Calculated properties

Calculations on Si-site N at the Si core of the 90° Lomer dislocation in SiC [No. 216] (Burgers vector 1/2⟨110⟩, line along ⟨110⟩, glide plane (001), core structure: 5/7 ring, one defect per 12.3 Å of line) with dielectric-dependent r2SCAN hybrid on r2SCAN geometries (remark: the same calculation in r2SCAN missed its lab check in Si; the crystal between the cell's cores is strongly sheared) yield a binding energy to the dislocation (positive if they attract, charge +1) of 3.13 eV. With HSE06 on r2SCAN geometries, we obtain for an O atom (bonded to 2 In and 1 Ga; 2.54 Å from the defect) at an O vacancy holding one H (charge -1; as H on metal; the missing O was bonded to 2 In, 1 Ga and 1 Zn; nearest metals In at 1.7 Å, Ga at 1.8 Å, Zn at 2.3 Å, In at 2.5 Å and Zn at 3.8 Å) in amorphous indium gallium zinc oxide with an atomic ratio of In:Ga:Zn = 4:1:1 (remark: such values missed their lab check; a learned potential made the glass; metals trap two of the electrons, and in HSE06 such forms are almost never as stable as charge +1) a quadrupole coupling C_Q of ¹⁷O of 6.28 MHz. Calculations on an O atom (bonded to 2 In and 1 Ga; 3.49 Å from the defect) at interstitial H (charge -1; as a hydroxyl; nearest metals In at 2.3 Å, In at 2.4 Å, In at 2.7 Å, In at 2.9 Å and In at 2.9 Å) in amorphous indium gallium oxide with an atomic In:Ga ratio of 3:1 with LAK on r2SCAN geometries (remark: such values missed their lab check; a learned potential made the glass; metals trap two of the electrons, and in HSE06 such forms are almost never as stable as charge +1) yield a quadrupole coupling C_Q of ¹⁷O of 5.35 MHz. With HSE06-D3(BJ)//r2SCAN+rVV10 with a ωB97M-V cluster correction, we obtain for the reaction O-H* + Ti(C5Me5)(OMe)3 → O-Ti(OMe)3* + C5Me5H (first ligand exchange) on low-cristobalite SiO2(101) carrying 4.9 single (Q³) SiOH groups per 100 Å² (calculated in a cell of 1.63 square nanometers) (remark: r2SCAN+rVV10 missed its lab check on barriers) an activation barrier (from the adsorbed state) of 1.46 eV, a transition-state energy (relative to the separated reactants) of 0.12 eV and a reverse barrier (from the adsorbed products) of 0.96 eV. With r2SCAN+rVV10, we obtain for the reaction N (adatom) + Sb (top layer) → N (top layer) + Sb (adatom) (incorporation of an adatom) on clean GaSb (110) (cell cross-section 1.58 nm² parallel to the surface) (remark: not checked against measurements; includes a rearrangement of the surface) an incorporation energy (negative if favourable) of -0.92 eV. With r2SCAN, we obtain for (100) cleavage through a layer of interstitial H in TiN [No. 225] (H at 2.79 atoms per nm² = 1 per 4 primitive cells of the plane, no net charge, cut between atomic planes spaced 2.12 Å, Ti+N on both sides, relaxed cleaved surface carrying H) a work function (of the face with H) of 4.4 eV. Calculations on the Y(Al)–O(N) complex in wurtzite AlN [No. 186] (charge -1, C1 but nearly Cs symmetry, atom: the defect's O, with 3 Al and 1 Y as neighbours) with RPBE at r2SCAN's lattice yield a single-atom (Einstein) wavenumber (stiffest axis, with all other atoms held) of 738 cm-1. Calculations on the aqueous cleavage of the Si-O bond of Si(OSiH3)2Cl-OSiH3 (a cluster model of SiO2) by F⁻ (3 further explicit waters, etchant at 1 mol/L, associative path) with PBE0-D3(BJ)/SMD//B3LYP-D4 (remark: this method missed its lab check) yield a Gibbs energy of the intermediate relative to the separated reactants (adduct, 25 °C) of 11.5 kJ/mol and a Gibbs energy of the product complex relative to the separated reactants (25 °C) of 14.4 kJ/mol. With LAK on r2SCAN geometries, we obtain for a Zn atom (bonded to 4 O; 2.95 Å from the defect) at interstitial H (charge -1; as a hydroxyl; nearest metals In at 2.3 Å, Zn at 2.5 Å, In at 2.5 Å, In at 2.7 Å and Zn at 3.0 Å) in amorphous In-Ga-Zn oxide (In:Ga:Zn = 5:1:3) (remark: such values missed their lab check; a learned potential made the glass; metals trap two of the electrons, and in HSE06 such forms are almost never as stable as charge +1; includes a lasting rearrangement of the glass) a quadrupole coupling C_Q of ⁶⁷Zn of -18.0 MHz. With r2SCAN+rVV10, we obtain for the reaction SiH2(NEt2)2 → SiH2(NEt2)* + NEt2* (dissociative adsorption) on bare β-Si3N4(0001) (calculated in a cell of 1.50 square nanometers) a zero-point correction to the activation barrier (from the adsorbed state) of -0.08 eV and a zero-point correction to the transition-state energy (relative to the separated reactants) of 0.01 eV. Calculations on gaseous InHCl2 (name: dichlorohydridoindium) with binary-encounter-Bethe (BEB) theory on G0W0 levels//ωB97X-D3(BJ) (remark: not checked against measurements) yield a total electron-impact ionization cross section at 100 eV of 10.9 Å², a total electron-impact ionization cross section at 200 eV of 8.68 Å², a total electron-impact ionization cross section at 500 eV of 5.18 Å² and a total electron-impact ionization cross section at 1000 eV of 3.17 Å². With PBEsol on r2SCAN geometries, we obtain for indium diffusion via vacancies in ZrSi2 [No. 63] (on Si's site, paired with a Si vacancy, axes c < a < b, rich limits from the pure elements or spontaneous vacancy formation, competing phases ignored) (remark: the same calculation in r2SCAN missed its lab check; diffusion in real samples may be far faster) an activation energy of diffusion with equilibrium vacancies (Zr-rich) of 1.12 eV and an activation energy of diffusion with equilibrium vacancies (Si-rich) of 2.26 eV. Calculations on a near-interfacial O vacancy in the am-Al2O3/ZnO(11-20) heterostructure (within a-Al2O3, 4.2 Å beyond interface 2, first shell of 3 Al) with HISS (remark: one site in one model; shallow levels aren't counted; a lower structure may be missing) yield a stable charge across the gap of ZnO of 2 e. Calculations on one Cl2 molecule in amorphous GeS2 (at one cell's bottleneck, centred 2.57 Å from the nearest atom of the undisturbed glass, closest contact Cl to S 2.83 Å) with rev-vdW-DF2 on r2SCAN+rVV10 geometries (remark: not checked against measurements; a learned potential made the glass; for the intact gas, which may also react with the glass) yield a barrier to permeation (highest point of the easiest path through the glass, relative to the free gas) of 0.55 eV and a barrier to diffusion (highest point of the easiest path through the glass, relative to the lowest site) of 1.39 eV. Calculations on a freestanding HfO2 membrane with (100) faces and 8 cation layers, derived from the tetragonal P42/nmc polymorph (indices based on a 3.6 × 3.6 × 5.2 Å unit cell, F substituted for 1 O per 37 Å² on each face, 2 F per O removed) with r2SCAN+rVV10 (remark: not checked against measurements; it may have no barrier to the lower form; only metastable) yield a mean bond length of F bound to 1 cation (at the surface) of 1.91 Å, a mean Bader charge of F bound to 1 cation (at the surface) of -0.69 e, a mean bond length of F bound to 2 cations (at the surface) of 2.20 Å, a mean Bader charge of F bound to 2 cations (at the surface) of -0.78 e, a mean bond length of O bound to 3 cations (at the surface) of 2.09 Å and a mean Bader charge of O bound to 3 cations (at the surface) of -1.29 e. With RPBE, we obtain for an isolated Mg adatom at the A-type step (square microfacet) of Co(0001) (remark: the same calculation in r2SCAN+rVV10 missed its lab check on barriers; the program warned about an electronic state) a hopping barrier along the step's foot of 0.122 eV. With LAK on r2SCAN geometries, we obtain for a Ga atom (bonded to 5 O; 3.15 Å from the defect) at interstitial H (charge -1; as a hydroxyl; nearest metals Ga at 2.3 Å, Ga at 2.3 Å, Zn at 3.0 Å, Ga at 3.0 Å and Ga at 3.1 Å) in amorphous gallium zinc oxide with an atomic Ga:Zn ratio of 5:1 (remark: such values missed their lab check; a learned potential made the glass; the structure isn't a minimum in HSE06; metals trap two of the electrons) a quadrupole coupling C_Q of ⁷¹Ga of -6.5 MHz. Calculations on Bi on N's site in TaN [P-6m2] with r2SCAN (remark: not checked against measurements) yield a solution energy (against bulk Bi and N2) of 14.16 eV. With HSE06, we obtain for a three-N-backbonded Si dangling bond plus SH near the interface between Si3N4 and the polar faces of GaN (interface 2, GaN (000-1) (N face)/amorphous Si3N4, d = 5.1 Å into the Si3N4) (remark: one site in one model; shallow levels aren't counted; a lower structure may be missing; the passivant also bonds to other atoms; its rebonding leaves an atom further out short of a bond; its depth differs with its charge) a stable charge with the Fermi level at the VBM of GaN of 2 e and a stable charge with the Fermi level at the CBM of GaN of 0.00 e. With rev-vdW-DF2, we obtain for the elementary step CH3CH(CH3)OH* ⟶ CH3CH(CH3)O* + H* on an Ir(111) surface precovered with hexafluoroacetylacetonate at 1.9 nm⁻² (1.61 nm² cell, hfac: hexafluoroacetylacetonate) (remark: this method missed its lab check on clean surfaces' barriers; any barrier to entering the layer is left out) an energy of the transition state relative to the gas-phase reactant of -0.13 eV. Calculations on rocksalt-structured GaN with 4.17% of its cation sites taken by Be and 4.17% by Zr (stress-free, Ga44Be2Zr2N48 SQS supercell, one configuration) with HSE06 on r2SCAN+rVV10 geometries (remark: not checked against measurements) yield a highest filled level relative to the wurtzite phase's (aligned at the anions) of 0.14 eV and a lowest empty level relative to the wurtzite phase's (aligned at the anions) of -1.10 eV. Calculations on an O atom (neighbours Ga at 1.89 Å (which has 4 O), Ga at 1.95 Å (5 O), Ga at 2.13 Å (5 O), In at 2.64 Å (6 O); 1.8 Å from the defect) at an O vacancy (charge +2; the missing O was bonded to 3 Ga; nearest metals Ga at 1.9 Å, Ga at 1.9 Å, Ga at 2.0 Å, Ga at 3.5 Å and Ga at 3.6 Å) in amorphous indium gallium oxide with an atomic In:Ga ratio of 1:5 with LAK with a full core hole on r2SCAN geometries (remark: such values missed their lab check; a learned potential made the glass) yield a shift of the onset of the O K-edge absorption (relative to the same atom without the defect) of 0.03 eV and a shift of the centroid of the O K-edge absorption (relative to the same atom without the defect) of -0.48 eV. With r2SCAN, we obtain for an O atom (bonded to 2 Ga and 1 Zn; 1.87 Å from the defect) at interstitial H (charge +1; as a hydroxyl; nearest metals Zn at 2.3 Å, Zn at 2.4 Å, Ga at 2.6 Å, Zn at 2.7 Å and Zn at 3.1 Å) in amorphous Ga-Zn oxide (Ga:Zn = 1:2) (remark: not checked against measurements; a learned potential made the glass; includes a lasting rearrangement of the glass; without the cell's charged background, about 0.2 eV higher per unit of positive charge; with the core hole its sign may differ) an initial-state O 1s binding-energy shift (relative to its element's mean in the defect-free film) of 0.54 eV and an initial-state O 1s binding-energy shift (relative to the same atom without the defect) of 0.28 eV. Calculations on the electron-induced cleavage of a free Cr(CO)4(PF3) molecule into neutral Cr(CO)3(PF3), the CO⁺ fragment ion and 2 outgoing electrons with PBE0-D3(BJ)//ωB97X-D3(BJ) (remark: not checked against measurements) yield a thermochemical threshold energy at 0 K of 15.84 eV. Calculations on the B(Si)–Au(Si) complex in diamond cubic Si [No. 227] (total spin moment of 2 μB in the 0 charge state and 3 μB in the -1 charge state) with HSE06 + one-dimensional multiphonon theory (remark: the spin is unsure; the pair isn't bound at some charges; from an extrapolated curve; other routes probably dominate; such values missed their lab check badly, and real capture can be far faster) yield a direct multiphonon capture cross-section at 300 K (hole capture at charge -1) of 1.2e-20 cm², a direct multiphonon capture cross-section at 150 K (hole capture at charge -1) of 6.5e-23 cm², a direct multiphonon capture cross-section at 450 K (hole capture at charge -1) of 3.7e-19 cm², a direct multiphonon capture coefficient at 300 K (hole capture at charge -1) of 1.9e-13 cm³/s and an activation energy of the capture cross-section near 300 K (hole capture at charge -1) of 0.22 eV. Calculations on one impact of a neutral 15 eV Ar atom on Cl-terminated Si0.5Ge0.5(100)-(2×1) (one Cl per dimer atom) (impinging along the normal, aimed 0.1 Å from the highest Si, with the line 0.64 Å from an Cl atom 1.9 Å over the top and 0.10 Å from an Si atom in the top level, surface at 0 K) with r2SCAN molecular dynamics (remark: one trajectory, not a mean) yield a kinetic energy of the atoms that stay (at the run's end, after 503 fs) of 3.68 eV, a gain in potential energy (at the run's end, after 503 fs) of 6.92 eV and an energy carried off by the damping that stands for the surrounding solid (at the run's end, after 503 fs) of 3.85 eV. With r2SCAN, we obtain for a Zn atom (bonded to 4 O; 3.96 Å from the defect) at an O vacancy with one H 2.7 Å away (charge -1; as H on metal; the missing O was bonded to 1 In, 1 Ga and 1 Zn; the metals nearest to the vacant site are Zn at 1.8 Å, In at 1.8 Å, In at 2.8 Å, In at 2.9 Å and Ga at 3.1 Å) in amorphous In-Ga-Zn oxide (In:Ga:Zn = 4:2:3) (remark: not checked against measurements; a learned potential made the glass; metals trap two of the electrons, and in HSE06 such forms are almost never as stable as charge +1; without the cell's charged background, about 0.2 eV higher per unit of positive charge; with the core hole its sign may differ) an initial-state Zn 1s binding-energy shift (relative to its element's mean in the defect-free film) of -0.07 eV and an initial-state Zn 1s binding-energy shift (relative to the same atom without the defect) of -0.03 eV. Calculations on an N atom (bonded to 2 C and Zr; one of 2 alike) of intact adsorbed Zr(NEtMe)4 on clean monoclinic ZrO2(-111) surface (coverage 0.75 × 10¹⁴ cm⁻²) with r2SCAN ΔSCF on r2SCAN+rVV10 geometries (remark: its lab check passed, but had no case like this) yield a core-level N 1s binding energy (from the vacuum level of the adsorbate-free surface, calibrated to one measured line) of 402.17 eV. With r2SCAN, we obtain for cadmium diffusion via vacancies in RuSi [No. 221] (occupying the Si lattice site, associated with a missing Si atom) (remark: not checked against measurements; activation energies built on it missed their lab check) a migration barrier (in all three dimensions) of 2.23 eV and a top of the highest hop in which the guest moves (above the lowest guest-vacancy pair) of 2.23 eV. With LAK ΔSCF on r2SCAN geometries, we obtain for an O atom (neighbours Zn at 2.01 Å (which has 5 O), In at 2.20 Å (6 O), In at 2.21 Å (6 O), In at 2.22 Å (4 O); 2.66 Å from the defect) at an O vacancy holding two H (charge 0; as two H on metals; the missing O was bonded to 3 In and 1 Zn; nearest metals In at 2.0 Å, Zn at 2.1 Å, In at 2.2 Å, In at 2.3 Å and Zn at 3.6 Å) in amorphous indium gallium zinc oxide with an atomic ratio of In:Ga:Zn = 2:1:2 (remark: not checked against measurements; a learned potential made the glass) a core-level O 1s binding-energy shift (relative to its element's mean in the defect-free film) of -0.41 eV. With PBEsol ΔSCF on r2SCAN+rVV10 geometries, we obtain for a surface Ti atom (bonded to 5 O, and to O of the adsorbate; 0.7 Å below the adsorbate-free surface's top heavy atom) beside intact adsorbed H2O on TiO2(101) (anatase, clean surface) (coverage 0.86 × 10¹⁴ cm⁻²) (remark: its calibration, in a metal, may not carry over; less sure for a transition metal in a compound) a core-level Ti 2p3/2 binding energy (from the vacuum level of the adsorbate-free surface, calibrated to one measured line) of 463.05 eV. Calculations on the reactant complex of the gas-phase abstraction TaH3Cp2 + CH3 → TaH2Cp2 + CH4 (S = 1/2) with PW6B95-D3(BJ)//ωB97X-D3(BJ) (remark: not checked against measurements; strong spin-orbit coupling is left out) yield an enthalpy at 298 K relative to the separated reactants of -7.5 kJ/mol.